HfFeIrZn in No. 216 / MS-B86bl / density of states within about 0.2 eV of the Fermi level: 0.979 states/eV per atom / mean Fermi velocity: 2.181 10⁵ m/s / spin polarisation near the Fermi level: -75.09 % / largest spin moment on one atom: 1.059 μB
RbAlBr3Cl3 in P1 / PBEsol (remark: doubtful) / mean electron mass: 1.51 m_e
ordered Sr$_{2}$Zn$_{0.5}$Cd$_{0.5}$PAs in No. 6 / r2SCAN+D3(BJ) (remark: doubtful) / static permittivity: 16.5
Mg2CdZnTe4 in Pmm2 / mTASK / hole mass (harmonic mean over directions): 0.407 m_e
Cu$_{2}$Zn$_{4}$AlSi in No. 187 / PBEsol / density of states within about 0.2 eV of the Fermi level: 0.291 states/eV per atom
Ag2HgGeTe4 in I-4, -0.75% biaxial strain in the (001) plane / LDA / volume: 30.3 Å³/atom
Cd2TeO in P-4m2 / HSE06 / calculated band gap: 0.00 eV
Ba3BN3 in P4/mmm / PBEsol (remark: without LO-TO splitting) / top optical phonon: 1641 cm-1
NiAg$_{7}$ in No. 225 / SCAN / density of states within about 0.2 eV of the Fermi level: 0.283 states/eV per atom
InAlSb2 in R3m, +0.8% uniaxial strain along [11-20] / HSE06 / volume: 32.3 Å³/atom
CaPtPb2O6 in Cmmm, at 2.5 GPa / r2SCAN / lowest optical phonon at the zone centre (negative if imaginary): 73.06 cm⁻¹
Lu$_{10}$CuAu in No. 139 / PET-OMat-S (machine-learned potential) / elastic constant C44: 34.98 GPa / Poisson's ratio (Hill average): 0.275 / longitudinal speed of sound in a polycrystal: 2.822 km/s / transverse speed of sound in a polycrystal: 1.573 km/s / elastic Debye temperature: 174.5 K
CaPtAs in No. 187 / vdW-DF2 (remark: doubtful) / mean Fermi velocity: 5.296 10⁵ m/s
W$_{2}$GaC in No. 194 / PBEsol / energy of formation: 0.01 eV/atom
Y2Se2Te in P-3m1 / LDA / energy of formation: -1.70 eV/atom
CaGeBr$_{4}$ in No. 12 / r2SCAN (remark: doubtful: it includes the strain energy of another functional's geometry) / energy of formation: -1.55 eV/atom